Calculated properties

tetragonal ruthenia in P42/mnm, Ar bound to the O vacancy; PBEsol on rescaled r²SCAN geometries (remark: not checked against measurements; run without spin, though r2SCAN would give the crystal moments; the small cell strains the interstitial, raising its energy); log₁₀ cv for 50% Ar trapping at 100 °C (cv in vacancies per host atom): -68.8; log₁₀ cv for 50% Ar trapping at 400 °C (cv in vacancies per host atom): -38.2; log₁₀ cv for 50% Ar trapping at 800 °C (cv in vacancies per host atom): -24.0
cubic hafnium(III) nitride in Fm-3m, Ar bound to the Hf vacancy; r²SCAN+rVV10 on rescaled r²SCAN geometries (remark: not checked against measurements; the small cell strains the interstitial, raising its energy); log₁₀ cv for 50% Ar trapping at 100 °C (cv in vacancies per host atom): -110.4; log₁₀ cv for 50% Ar trapping at 400 °C (cv in vacancies per host atom): -61.0; log₁₀ cv for 50% Ar trapping at 800 °C (cv in vacancies per host atom): -38.1
tetragonal TiAlN2 in I41/amd, Ar bound to the Al vacancy; r²SCAN+rVV10 on rescaled r²SCAN geometries (remark: not checked against measurements; the small cell strains the interstitial, raising its energy; the lone vacancy reconstructs, with one Ti atom moved from its own site to a site of Al); log₁₀ cv for 50% Ar trapping at 100 °C (cv in vacancies per host atom): -74.4; log₁₀ cv for 50% Ar trapping at 400 °C (cv in vacancies per host atom): -41.2; log₁₀ cv for 50% Ar trapping at 800 °C (cv in vacancies per host atom): -25.8